Computed values

crystal & space group & functional & theoretical E_gap [eV] \\
\hline
Y2Bi4Se9 & No. 164 & HSE & 1.01 \\